## a-InGaO (In:Ga = 1:5), Ga atom (bonded to 5 O; 3.14 Å from the defect) at interstitial H (charge +1; as a hydroxyl; nearest metals Ga at 2.4 Å, Ga at 2.6 Å, Ga at 2.7 Å, In at 2.8 Å and In at 2.9 Å)
HSE06 on r²SCAN geometries results
remark: such values missed their lab check; a learned potential made the glass
⁷¹Ga quadrupole coupling constant (C_Q): -10.1 MHz